Computed values

1. ZnCdTe₂ (112̄0) surface (space group R3m), thickness t = 4.4 Å: PBEsol+D3(BJ) calculated smallest direct gap 2.492 eV